At the DFT-r2SCAN level, UNiAl (P-62m) shows a density of states at the Fermi level of 0.52 per eV per atom.

At the DFT-r2SCAN level, TaMnRuGa (F-43m) shows a density of states at the Fermi level of 0.49 per eV per atom.

At the DFT-r2SCAN level, Ni2Pt6Au (C2/m) shows a density of states at the Fermi level of 0.64 per eV per atom.

At the DFT-r2SCAN level, Ti2Pd5Cu (I4/mmm) shows a density of states at the Fermi level of 0.64 per eV per atom.